1. orthorhombic SnSrO3 in Pnma, tin-site chromium, 1 in 8: vdW-DF-cx net spin moment of the cell 2 μB, largest spin moment on one atom 1.828 μB
2. monoclinic Cd2Cs2SPo2 in C2/m, neutral vacancy on the cadmium sublattice, 28-atom cell: DFT-r2SCAN (remark: doubtful: the moment doesn't fit the electron count, so bands are partly filled on this k-mesh) net spin moment of the cell 0.668 μB, largest spin moment on one atom 0.159 μB
3. GeSe, germanium-site aluminum in a sheet, 6.25% Al: DFT-PBEsol net spin moment of the cell 1 μB, largest spin moment on one atom 0.227 μB
4. Rb4PbBr6 in R-3c, Ga substituting for Pb, 1 in 4: r2SCAN+rVV10 net spin moment of the cell 1 μB, largest spin moment on one atom 0.388 μB
5. triclinic MoSrN3 in P1, nitrogen-site germanium (site 4 of 6), 1 in 18: DFT-PBEsol net spin moment of the cell 1 μB, largest spin moment on one atom 0.233 μB
6. Rb2GeCl4Br2 in I4/mmm, neutral Ge vacancy, 36-atom cell: BLYP+D3 net spin moment of the cell 4 μB, largest spin moment on one atom 0.872 μB
7. HfVF6 in Fm-3m, Cl substituting for F, 16.7% Cl: optB88-vdW net spin moment of the cell 3 μB, largest spin moment on one atom 2.687 μB
8. cubic Ni2SiO4 in Fd-3m, silicon-site arsenic, 1 in 8: DFT-PBEsol net spin moment of the cell 31 μB, largest spin moment on one atom 1.576 μB
9. Ba3TiFe2O9 in P-3m1, neutral Li interstitial, 30-atom cell: LDA+U net spin moment of the cell 17 μB, largest spin moment on one atom 3.694 μB
10. CsCdCl2Br in P4/mmm, neutral Cs vacancy, 40-atom cell: DFT-HSE06 (remark: doubtful) net spin moment of the cell 1 μB
11. tetragonal CuSrSeF in P4/nmm, strontium-site sodium, 25% Na: DFT-PBEsol (remark: doubtful) net spin moment of the cell 0.252 μB, largest spin moment on one atom 0.032 μB
12. cubic Ag3CrSe4 in P-43m, silver-site cadmium, 8.33% Cd: DFT-HSE06 net spin moment of the cell 5.528 μB, largest spin moment on one atom 2.707 μB
13. Ba2TiO4 in P21/c, Br substituting for O (site 1 of 4), 1 in 16: mBEEF net spin moment of the cell 1 μB, largest spin moment on one atom 0.604 μB
14. Cd2Hg5Te7 in I-4m2, neutral Hg vacancy (site 3 of 3), 28-atom cell: DFT-PBEsol (remark: doubtful) net spin moment of the cell 0.296 μB, largest spin moment on one atom 0.037 μB
15. monoclinic AlIn6P2As5 in Cm, neutral antisite indium on the phosphorus sublattice (next to 4 In), 42-atom cell: r2SCAN+D3(BJ)-ATM (remark: doubtful: the moment doesn't fit the electron count, so bands are partly filled on this k-mesh) net spin moment of the cell 1.094 μB, largest spin moment on one atom 0.151 μB
16. rhombohedral NiCdC2O6 in R-3, nickel-site platinum, 1 in 7: GAM net spin moment of the cell 12 μB, largest spin moment on one atom 1.576 μB